DFT results

GaN(0001) with 75% of the surface Ga atoms terminated by NH2 and 25% by NH3, after replacement of 1.0 NH2/nm² with Br, reaction NH2(surface) + 1/2 Br2(g) → Br(surface) + 1/2 N2(g) + H2(g), A = 1.05 nm² per surface cell by r2SCAN+rVV10 (remark: not checked against measurements; the polar slab has an unscreened field) => integral reaction energy at this coverage, averaged from zero coverage -0.81 eV